Calculated properties

r2SCAN+rVV10 gives a free-standing (100) slab of tetragonal (P42/nmc) Hf$_{0.5}$Zr$_{0.5}$O$_{2}$ with 8 cation layers (bare 1×2 slab, Hf and Zr on alternating cation planes, indices based on a 3.6 × 3.6 × 5.2 Å unit cell) (remark: not checked against measurements; the film left that phase as it relaxed, and what it became depends on the search) an effective coordination number (ECN) in cation layer 1 from the surface, top and bottom averaged of 5.6, an effective coordination number (ECN) in cation layer 2 from the surface, top and bottom averaged of 6.5, an effective coordination number (ECN) in cation layer 3 from the surface, top and bottom averaged of 6.3 and an effective coordination number (ECN) in cation layer 4 from the surface, top and bottom averaged of 6.4.
r2SCAN+rVV10 predicts that a free-standing (112) slab of tetragonal (P42/nmc) HfO$_{2}$ with 8 cation layers (top and bottom surfaces each with 1 O swapped for as many NH per 36 Å², Miller indices of the 3.6 × 3.6 × 5.2 Å cell) (remark: not checked against measurements; it may have no barrier to the lower form; only metastable) has an effective coordination number (ECN) in cation layer 1 from the surface, top and bottom averaged of 5.4, an effective coordination number (ECN) in cation layer 2 from the surface, top and bottom averaged of 6.1, an effective coordination number (ECN) in cation layer 3 from the surface, top and bottom averaged of 7.0 and an effective coordination number (ECN) in cation layer 4 from the surface, top and bottom averaged of 6.4.
r2SCAN+rVV10 gives a Pca2_1 ZrO$_{2}$ (011) slab in vacuum (4 cation layers) (P along c, 1 F⁻ adsorbed on the P+ surface and 1 F substituting for O on the P− surface per 38 Å²) (remark: not checked against measurements) an ECoN in cation layer 1 (numbered from the positive face of the polarization) of 5.6, an ECoN in cation layer 2 (numbered from the positive face of the polarization) of 6.4, an ECoN in cation layer 3 (numbered from the positive face of the polarization) of 6.6 and an ECoN in cation layer 4 (numbered from the positive face of the polarization) of 5.1.